First-principles data

HfO₂(1̄11) (monoclinic, clean surface), O atom (in C12H10Co2O6; bonded to C, and to Hf of the surface; O-C 1.17 Å, O-surface Hf 2.55 Å; one of 2 alike) of reacted dicobalt hexacarbonyl tert-butylacetylene (rearranged), at a coverage of 0.76/nm² by r2SCAN+rVV10 (remark: other products may be lower) => height relative to the topmost heavy atom of the surface before adsorption 1.5 angstrom
bare Ir(111), ordered monolayer of the amine C8H19N (R-NH2 → RNH2*, R = octyl), 5.24 molecules per nm², 1 per cell by BEEF-vdW on rev-vdW-DF2 geometries (remark: this kind of calculation missed its lab check; such changes were mostly too negative) => Φ_coated − Φ_uncoated -3.60 eV
(001)-oriented monoclinic HfO₂ on amorphous SiO₂, O atom (bonded to 2 Si at 1.61 to 1.67 Å with an angle of 131°; 3.4 Å from the defect's centre; 2.7 Å into the amorphous SiO2 from the interface) at an O vacancy with added 2 F (charge 0; 0.1 Å into the amorphous SiO2 from the interface) in a stack by r2SCAN ΔSCF on HSE06 geometries (remark: atoms' shifts narrowly missed their lab check; one small model of the interface; atoms move off their sites; includes this model's interface dipole) => O 1s core-electron binding energy (CEBE) minus its mean inside the monoclinic HfO₂ without the defect 2.08 eV
Pt(PF₃)₄* on Pt(111) by r2SCAN+rVV10//rev-vdW-DF2 (remark: the same calculation in rev-vdW-DF2 missed its lab check) => ΔE_ads (negative for stable adsorption) -0.85 eV, formation energy relative to Pt(s), HF(g), PH₃(g) and H₂(g) -8.94 eV
α-quartz SiO₂(101̄0) (7.6 vicinal silanols nm⁻²), band of the bend of OH bonded to Si (the lower in wavenumber of 2 such; one mode per cell) at the reacting site after the step O-H* + HfCl4 → O-HfCl3* + HCl, cell covering 1.3 square nanometres by GGA-PBEsol (remark: such values missed their lab check in r2SCAN+rVV10; the product may have lower forms) => vibrational frequency in the harmonic approximation 1055 cm⁻¹
Si0.5Ge0.5(100)-(2×1), with one H on each dimer atom, then modified (added HCl: 3.3 per nm²), recoil ejection of GeHSiCl3 from the surface, kick along the outward normal to the group GeHSiCl3 as a whole, which has 1 Ge-Ge and 1 Ge-Si bonds to the surface and whose Ge lies 3.46 Å below the highest atom, 1.22 nm² cell at 0 K, one trajectory after a recoil of 9.963 eV by r2SCAN molecular dynamics => kinetic energy of GeHSiCl₃ along the surface normal at t = 178.99 fs 1.49 eV
Ti₅Si₃ (space group P6₃/mcm), Cd diffusing by the vacancy mechanism, on the Ti sublattice, in a pair with one Ti vacancy by r²SCAN (remark: not checked against measurements) => solute–vacancy binding energy (positive = attractive) 0.26 eV
amorphous Ga-Zn oxide (Ga:Zn = 1:1), O atom (bonded to 2 Ga and 1 Zn; 1.98 Å from the defect) at an O vacancy holding two H (charge +2; as one H on metal and a hydroxyl; the missing O was bonded to 1 Ga and 2 Zn; nearest metals Ga at 1.7 Å, Zn at 2.1 Å, Zn at 2.1 Å, Zn at 2.9 Å and Zn at 3.8 Å) by r²SCAN (remark: not checked against measurements; a learned potential made the glass; without the cell's charged background, about 0.2 eV higher per unit of positive charge; with the core hole its sign may differ) => initial-state O 1s binding energy relative to the average for oxygen in the defect-free film -0.32 eV, ΔEB(O 1s, initial state) with respect to the same site in the defect-free cell 0.48 eV